Simulation summary

- AlCl3 [C2/m], two-dimensional (2D) nanosheet, 2 layers: PBE+D3(BJ) cleavage energy 0.2 J/m²
- Pt$_{3}$Se$_{5}$S [No. 146], nanosheet, 3 layers: PBE+D3(BJ) cleavage energy 0.7 J/m²
- WSSe [R3m], sheet, 3 layers: DFT-LDA cleavage energy 0.3 J/m²
- Sn2SSe [Pmc21], sheet, 3 layers: rev-vdW-DF2 cleavage energy 0.5 J/m²